Calculated properties

| formula | symmetry | case | method | remark | result |
|---|---|---|---|---|---|
| low-density amorphous InGaZnO4 (4.75 g/cm³) with an O vacancy | - | N = 168 atoms, sample 1, EF − E_CBM = 0, with respect to ½O2 | HSE06 (relaxed in HSE06) | a learned potential made the glass; not checked against measurements | ΔEf(min) + ΔEm(long-range) for charge state +2 4.45 eV |
| cyclo[C(CH3)(SiH3)CHCHCHCH] adsorbate on PtSi(011) with Si termination (axes b < a < c) | - | - | rev-vdW-DF2 | this method missed its lab check on binding energies | ΔG_ads (harmonic approximation, 200 °C, 10 Pa) -0.37 eV; ΔG_ads (harmonic approximation, 300 °C, 10 Pa) -0.07 eV; ΔG_ads (harmonic approximation, 400 °C, 10 Pa) 0.22 eV |
| TiBr2* dissociation into TiBr* and Br* on the Si-terminated C49-TiSi2(021) surface (a < c < b) | - | - | RPBE//rev-vdW-DF2 | this method puts whole depositions too far uphill | reaction energy relative to isolated adsorbed species, without coadsorbate interactions -0.35 eV |
| N on O's site in amorphous In-Ga-Zn oxide (In:Ga:Zn = 1:2:1) | - | at an O site originally bonded to Zn at 1.87 Å, Zn at 1.91 Å, In at 1.99 Å | r2SCAN | a learned potential made the glass; not checked against measurements, and a related check on crystals missed; a single hole may be bound too weakly; one site in one model; includes a lasting rearrangement of the glass | (+/0) level's depth below the conduction band minimum 0.88 eV; (0/-) level's depth below the conduction band minimum 0.50 eV; (+/0) level relative to the valence band maximum 0.83 eV; (0/-) level relative to the valence band maximum 1.21 eV |
| aqueous-phase rupture of the Ge–O linkage in Ge(OH)3-OSi(OH)3, a cluster mimicking the oxide on SiGe, by the HF2⁻ anion | - | with 3 extra explicit water molecules and 1 M etchant, via an associative route | ωB97M-V/SMD//B3LYP-D4 | this method missed its lab check | Gibbs free energy of the reactant complex relative to the separated reactants at 25 °C 2.0 kJ mol⁻¹; free energy of the Ge–F bond-forming transition state TS1 relative to the isolated reactants at 25 °C 11.7 kJ mol⁻¹; Gibbs energy of the addition intermediate at 25 °C measured from the isolated reactants -3.9 kJ mol⁻¹; ΔG(TS2, Ge–O cleavage + H transfer) vs. separated reactants at 25 °C 17.2 kJ mol⁻¹; Gibbs free energy change from the separated reactants to the product complex at 25 °C -22.8 kJ mol⁻¹ |
| gas-phase dissociation ZnMe(OCH2CF3) → Zn(OCH2CF3) + CH3 | - | - | r²SCAN-D4//ωB97X-D3(BJ) | not checked against measurements | bond dissociation energy at 0 K 3.02 eV |
| the gas-phase protolysis Mo(CH2CHCH2)Cp(CO)2 + CH3OH → Mo(CH2CHCH2)(CH3O)(CO)2 + CpH | - | - | PW6B95-D3(BJ)//ωB97X-D3(BJ) | the same calculation in ωB97M-V missed its lab check on transition metals' reaction enthalpies | molar reaction enthalpy ΔrH at T = 298 K 152.5 kJ mol⁻¹ |
| diffusion of N along the Σ3 (112) symmetric tilt grain boundary with a [1-10] tilt axis in bcc Mo | - | - | r2SCAN | this method missed its lab check | interstitial N migration energy along [1-10] 1.66 eV; interstitial N migration energy along [11-1] 1.79 eV |
| bare Ru(0001) | - | reaction HfCp(NMe2)3 → C11H22HfN3* + H* (by C-H scission; HfCp(NMe2)3 = (cyclopentadienyl)tris(dimethylamido)hafnium) at a full inhibitor layer of benzaldehyde (bound by benzaldehyde → C7H5O* + ½ H2; 2.5 per nm²), less one molecule per cell,, 1.57 nm² cell, gas at 10 Pa | transition-state theory on rev-vdW-DF2//r²SCAN+rVV10 | not checked against measurements; an unconfirmed saddle; assumes that the H is carried off; with estimated vibrations | common logarithm of the net per-site reaction rate in s⁻¹ at 150 °C, competition from other reactions ignored -2.2; common logarithm of the net per-site reaction rate in s⁻¹ at 250 °C, competition from other reactions ignored -3.1; common logarithm of the net per-site reaction rate in s⁻¹ at 350 °C, competition from other reactions ignored -3.7 |
| the gas-phase ion-pair formation e⁻ + SiMe3I → SiMe2I⁺ + CH3⁻ + e⁻ | - | - | CCSD(T)//ωB97X-D3(BJ) | not checked against measurements | thermochemical threshold at 0 K 10.46 eV |
| polar orthorhombic (Pca21) Hf0.5Zr0.5O2 with Nd on 12.5% of the cation sites and compensating vacancies on 3.12% of the O sites | - | zero external stress, one Hf14Zr14Nd4O62 SQS supercell, one domain, index 1 for the long axis and 3 for the polar axis, pointing along P relative to fluorite | HSE06 | not checked against measurements | piezoelectric strain coefficient d33 -1.0 pm/V; piezoelectric strain coefficient d31 -1.0 pm/V; piezoelectric strain coefficient d32 -2.3 pm/V; piezoelectric strain coefficient d15 0.8 pm/V; piezoelectric strain coefficient d24 8.1 pm/V; film piezoelectric modulus d33,f under substrate clamping, along c -2.07 pm/V |
| cubic Y2O3 | Ia-3 | Si on Y's site next to a vacancy of O, in its lowest form at each charge | HSE06 | the supercell may bias an open shell's anisotropy; not checked against measurements | thermodynamic transition level ε(+3/+2) relative to the valence band maximum at a hydrostatic volumetric strain of -1.5% 3.318 eV; thermodynamic transition level ε(+3/+2) relative to the valence band maximum at a hydrostatic volumetric strain of +1.5% 3.420 eV; Ev-referenced +3/+2 charge-state transition energy at -2% biaxial strain in the (001) plane, most favourable orientation 3.255 eV; Ev-referenced +3/+2 charge-state transition energy at +2% biaxial strain in the (001) plane, most favourable orientation 3.384 eV; thermodynamic transition level (+3/+2) relative to the valence band maximum, uniaxial stress along [110] giving -1% strain, energetically preferred orientation 3.385 eV; thermodynamic transition level (+3/+2) relative to the valence band maximum, uniaxial stress along [110] giving +1% strain, energetically preferred orientation 3.404 eV |
| Zr-substituted HfO2 (monoclinic, P21/c) with a Zr cation fraction of 50% | - | σ = 0, single SQS configuration, Hf16Zr16O64 | r2SCAN | - | pseudocubic short-axis length 5.133 Å; intermediate axis length of the pseudocubic unit cell 5.203 Å; max(apc, bpc, cpc) 5.312 Å |
| 180° polarization domain wall on (11-20) in wurtzite-structure AlN | - | armchair polarity-inversion boundary at -3% biaxial strain across the c axis | r²SCAN+rVV10 | not checked against measurements | domain-wall energy 345.4 mJ/m²; DW migration barrier (whole wall, one step) 415.4 mJ/m²; activationless field for motion of the whole domain wall at 0 K 35 MV/cm; polarization difference across the domain wall 299.5 μC cm⁻² |
| interstitial H near the interface of HfO2/SiO2 on Si0.75Ge0.25(001) strained to Si | - | 6.6 Å into the Si0.75Ge0.25 from interface 4, the lower (001) face of Si0.75Ge0.25 against SiO2, bonded to 2 Si at charge +1, bonded to 1 Si at charge -1 | TASK | one site in one model; a metastable level in HSE06; the same calculation in HSE06 missed its lab check | Fermi level position above the Si0.75Ge0.25 VBM where the stable charge state changes between +1 and 0 0.53 eV; Fermi level position above the Si0.75Ge0.25 VBM where the stable charge state changes between 0 and -1 0.23 eV |
| asymmetric 27.8° grain boundary (2 -8 7)/(-10 4 1) (Σ13) in CsCl-type RhAl | - | - | r²SCAN + Landauer transport | this method missed its lab check on pure metals' clean boundaries; a lower structure may exist; a form of nearly equal energy has another resistance | resistance–area product (RA) 3.56 fΩ m²; mean electron reflection probability for incidence from the (2 -8 7) grain 59.3 %; mean electron reflection probability for incidence from the (-10 4 1) grain 62.0 %; Landauer–Büttiker conductance per unit area 0.1702 ×10¹⁵ S/m² |
| the gas-phase dissociation TiF2(OH)⁻ → TiF(OH) + F⁻ | - | - | ωB97M-V//ωB97X-D3(BJ) | not checked against measurements | dissociation energy (T = 0 K) 3.69 eV |
| silicon | Fd-3m | ordered substitutional alloy with Sb occupying 1/16 of the Si sites, charge-neutral Si15Sb cell with F-43m symmetry, under [111] uniaxial tensile stress, remaining stresses zero | PBEsol | - | true stress at 15% tensile strain 16.4 GPa; true stress at 17.5% tensile strain 16.6 GPa; true stress at 20% tensile strain 16.4 GPa; true stress at 22.5% tensile strain 14.9 GPa |
| freestanding anatase (I41/amd) TiO2 (110) slab with 10 cation layers | - | unpassivated | LDA on r²SCAN+rVV10 geometries | not checked against measurements; these methods wrongly put other TiO2 phases below rutile | relative energy with respect to the bulk rutile phase (P42/mnm) 414.7 meV per cation; ΔE_bulk of the parent crystal vs. rutile (P42/mnm) -35.8 meV per cation |
| a stack of α-In2Se3-type Ga2Se3 (fourfold side down), α-In2Se3-type Ga2Se3 (fourfold side down) and α-In2Se3-type Ga2Se3 (fourfold side up) (bottom to top) in AbBcA BaAcB AcBbA stacking | - | sites lettered from the bottom, anions in capitals | rev-vdW-DF2 | not checked against measurements; rough, as the gap is nearly or fully closed | ΔV (electrostatic potential averaged over atomic sites, layer 2 − layer 1, counted from the bottom) -849.9 mV; ΔV (electrostatic potential averaged over atomic sites, layer 3 − layer 2, counted from the bottom) 30.7 mV |
| reaction Al(N(CH3)2)(iPr-amd)* → Al(iPr-amd)* + N(CH3)2* on Al/Ni-terminated NiAl(110) | - | iPr-amd: N,N'-diisopropylacetamidinate | harmonic transition-state theory on RPBE//rev-vdW-DF2 | the saddle has no imaginary mode on a rigid slab; the saddle is mainly another motion than the bond's breaking | base-10 logarithm of the forward reaction rate constant in s⁻¹ at 200 °C 2.9; base-10 logarithm of the forward reaction rate constant in s⁻¹ at 300 °C 4.7; base-10 logarithm of the forward reaction rate constant in s⁻¹ at 400 °C 6.0; log10 of the reverse reaction rate per site in s⁻¹ at unit coverages and 300 °C 7.1 |
| amorphous indium zinc oxide with an atomic In:Zn ratio of 2:1 | - | O atom (bonded to 2 In and 1 Zn; 3.81 Å from the defect) at an O vacancy holding two H (charge 0; as two H on metals; the missing O was bonded to 2 In and 2 Zn; nearest metals In at 2.1 Å, Zn at 2.2 Å, Zn at 2.3 Å, In at 2.3 Å and Zn at 3.3 Å) | HSE06 on r²SCAN geometries | such values missed their lab check; a learned potential made the glass | ¹⁷O NMR quadrupolar coupling parameter C_Q 4.56 MHz |
| Co incorporated on the Si sublattice where Si-terminated CoSi2(111) meets N-terminated WC-type TaN(0001) in a coincidence lattice | - | TaN strained -2.2% and -2.2% to fit a 7:12 surface-cell match at 10.9°, antisite density one per 0.86 nm² | r2SCAN | not checked against measurements; an idealized interface, with no sites tried inside the TaN; a lower structure may exist; the clean interface may be only metastable; the conductor would break within itself first; the fracture surfaces are metastable | ΔE_seg (free surface) for an antisite atom moving from a bulk CoSi2 substitutional site onto the CoSi2 fracture surface, negative if bound -0.94 eV |
| amorphous indium gallium zinc oxide with an atomic ratio of In:Ga:Zn = 4:2:3 | - | O atom (bonded to 2 In and 1 Ga; 2.78 Å from the defect) at an O vacancy holding one H (charge +1; as H on metal; the missing O was bonded to 3 In; nearest metals In at 2.0 Å, In at 2.2 Å, In at 2.2 Å, Ga at 3.0 Å and Zn at 3.1 Å) | HSE06 on r²SCAN geometries | such values missed their lab check; a learned potential made the glass | ¹⁷O NMR quadrupolar coupling parameter C_Q 6.25 MHz |
| the reaction CHNH* → CH* + NH* on Co(0001) | - | - | rev-vdW-DF2 | not checked against measurements | reaction energy relative to isolated adsorbed species, without coadsorbate interactions -0.45 eV |
| Ta2C | P-3m1 | Si migration by the interstitial mechanism | r2SCAN | not checked against measurements | Em along [001] 3.50 eV; upper bound on the 3D migration barrier 3.51 eV; solution energy at the highest saddle point, relative to bulk Si 7.54 eV; true interstitial energy above the ground-state configuration on a host lattice site 0.18 eV; migration barrier for purely interstitial diffusion, without occupying a host lattice site 3.34 eV |
| tetragonal (P42/nmc) phase of Hf0.75Zr0.25O2 doped with Al on 12.5% of cation sites, with 3.12% of the O sites vacant for charge compensation | - | σ = 0, single SQS configuration, Hf21Zr7Al4O62 | r²SCAN+rVV10 | the tetragonal cell is distorted, and is tetragonal only on average | cell volume normalised by the number of cation sites 32.79 Å³ |
| silicon-doped wurtzite GaN (18.8% of the cation sites) with 6.25% compensating cation vacancies | - | zero stress, single Ga36Si9N48 SQS, monodomain state | r2SCAN | the same calculation in r2SCAN+rVV10 missed its lab check | piezoelectric strain coefficient d33 2.7 pm/V; piezoelectric strain coefficient d31 -1.4 pm/V; piezoelectric strain coefficient d15 -2.9 pm/V; film piezoelectric modulus d33,f under substrate clamping, along c 2.04 pm/V |
| gaseous trimethoxo(pentamethylcyclopentadienyl)titanium (Ti(C5Me5)(OMe)3) | - | C atom (bonded to 3 H and C; one of 5 alike), isolated molecule | RPBE ΔSCF on r²SCAN+rVV10 geometries | - | C 1s binding energy (referenced to the vacuum level, calibrated to one measured line) 290.28 eV; C 1s core-level shift with respect to C bound to 4 H atoms in gaseous CH4 -0.56 eV |
| gaseous [CH3][N]1[SiH]2[N]([CH3])[C]12[CH3] | - | p = 10 Pa, p(N2) = 100 Pa | unimolecular rate theory on r²SCAN-D4//PBE0-D3(BJ) | the same calculation in ωB97M-V missed its lab check on main-group rates; faster routes may be missing | log k upper limit (base 10, k in s⁻¹) for total one-step unimolecular decomposition at 100 °C -16.1; log k upper limit (base 10, k in s⁻¹) for total one-step unimolecular decomposition at 200 °C -8.7; log k upper limit (base 10, k in s⁻¹) for total one-step unimolecular decomposition at 300 °C -4.0; log k upper limit (base 10, k in s⁻¹) for total one-step unimolecular decomposition at 400 °C -0.6; minimum possible temperature for the overall single-step unimolecular decomposition rate to reach 0.01 s⁻¹ 355 °C |
| 2H-WSe2 (P63/mmc) with As on 6.25% of the Se sites (2.0×10²¹ cm⁻³) | - | bulk layered crystal, periodic array of neutral dopants, at the undoped r2SCAN+rVV10 lattice, no spin-orbit coupling | HSE06 on r²SCAN+rVV10 geometries | this method missed its lab check | optical effective mass of the undoped host at the same hole concentration in the rigid-band approximation 0.838 mₑ; ħω_p (unscreened, undoped host in the RBA, equal hole density) 1.82 eV |
| (Sc + V)-doped rutile TiO2 (8-f.u. cell, Ti sites substituted with 1 Sc and 1 V) | - | lowest-energy arrangement identified, unstressed, P1, a ≤ b in the ideal rutile setting, single-domain constant-strain response at 0 K | r²SCAN+rVV10 with PBEsol's Born charges and ε∞ | this method missed its lab check; the cell is polar, so this may be a frozen ferroelectric's response; undoped rutile TiO2 comes out much too soft | mean static dielectric constant ε0 62.7; total (electronic + ionic) dielectric constant along a 55.5; static dielectric tensor component εbb 58.7; static εr along c 73.7 |